Computed values

According to DFT (r2SCAN), Ga₂PtNiCo₂Mn₂ [P4̄m2, no. 115] has an occupation n_5d per Pt atom of 9.0, a band center ε_5d − EF of occupied Pt states of -4.17 eV, an occupation n_4s per Ga atom of 1.3, a band center ε_4s − EF of occupied Ga states of -7.64 eV, an occupation n_4p per Ga atom of 2.7 and a band center ε_4p − EF of occupied Ga states of -3.97 eV. At the DFT (r2SCAN) level, La2Pd4InAl3 [P-4m2] shows an occupation n_5s per In atom of 1.1, a band center ε_5s − EF of occupied In states of -5.86 eV, an occupation n_5p per In atom of 2.1, a band center ε_5p − EF of occupied In states of -2.71 eV, an occupation n_3p per Al atom of 2.0 and a band center ε_3p − EF of occupied Al states of -2.60 eV. According to DFT (r2SCAN), Ti₂Sb [Pnma, no. 62] has an occupation n_3d per Ti atom of 3.1, a band center ε_3d − EF of occupied Ti states of -1.30 eV, an occupation n_5s per Sb atom of 1.5, a band center ε_5s − EF of occupied Sb states of -10.33 eV, an occupation n_5p per Sb atom of 3.8 and a band center ε_5p − EF of occupied Sb states of -3.72 eV. According to DFT (r2SCAN), AlAuLu [P6̄2m, no. 189] has an occupation n_3p per Al atom of 2.5 and a band center ε_3p − EF of occupied Al states of -3.04 eV. At the DFT (r2SCAN) level, Ga₅Ag₂Ca [Immm, no. 71] shows an occupation n_4d per Ag atom of 9.7, a band center ε_4d − EF of occupied Ag states of -5.58 eV, an occupation n_4s per Ga atom of 1.2, a band center ε_4s − EF of occupied Ga states of -6.16 eV, an occupation n_4p per Ga atom of 2.2 and a band center ε_4p − EF of occupied Ga states of -3.66 eV. According to DFT (r2SCAN), Au₂Ag₃Zr₂ [Cmmm, no. 65] has an occupation n_4d per Zr atom of 3.2, a band center ε_4d − EF of occupied Zr states of -2.08 eV, an occupation n_4d per Ag atom of 9.8, a band center ε_4d − EF of occupied Ag states of -4.77 eV, an occupation n_5d per Au atom of 9.5 and a band center ε_5d − EF of occupied Au states of -5.28 eV. According to DFT (r2SCAN), Hf₂MgSc₃ [P4/mmm, no. 123] has an occupation n_3d per Sc atom of 1.9, a band center ε_3d − EF of occupied Sc states of -1.06 eV, an occupation n_5d per Hf atom of 3.2 and a band center ε_5d − EF of occupied Hf states of -1.13 eV. At the DFT (r2SCAN) level, CuPd₄V [Pmmm, no. 47] shows an occupation n_3d per V atom of 3.7, a band center ε_3d − EF of occupied V states of -1.89 eV, an occupation n_4d per Pd atom of 9.3, a band center ε_4d − EF of occupied Pd states of -2.98 eV, an occupation n_3d per Cu atom of 9.8 and a band center ε_3d − EF of occupied Cu states of -2.25 eV. At the r2SCAN+rVV10 level, CuInSnSe4 [Imma] shows an occupation n_3d per Cu atom of 9.7, a centroid of the occupied Cu 3d PDOS (E_VBM = 0) of -1.72 eV, an occupation n_5s per In atom of 1.0, a centroid of the occupied In 5s PDOS (E_VBM = 0) of -6.21 eV, an occupation n_5p per In atom of 1.6 and an occupation n_5s per Sn atom of 1.3. At the DFT (r2SCAN) level, In₂Au₄Y₃ [Amm2, no. 38] shows an occupation n_5p per In atom of 2.4 and a band center ε_5p − EF of occupied In states of -2.79 eV. At the r2SCAN+rVV10 level, C₁₆H₃₀N₄O₂S₂ [P1̄, no. 2] shows an occupation n_2p per C atom of 2.8, a centroid of the occupied C 2p PDOS (E_VBM = 0) of -5.34 eV, an occupation n_1s per H atom of 0.7, a centroid of the occupied H 1s PDOS (E_VBM = 0) of -5.54 eV, an occupation n_2p per O atom of 4.7 and a centroid of the occupied O 2p PDOS (E_VBM = 0) of -3.95 eV. At the DFT (r2SCAN) level, Hf6In5Sb [Cmmm] shows an occupation n_5s per Sb atom of 1.4, a band center ε_5s − EF of occupied Sb states of -10.44 eV, an occupation n_5p per Sb atom of 3.3 and a band center ε_5p − EF of occupied Sb states of -4.25 eV.